HSE06 hybrid DFT gives NbW$_2$S$_6$ in Cm (remark: doubtful: it includes the strain energy of another functional's geometry) a formation energy of -0.97 eV/atom.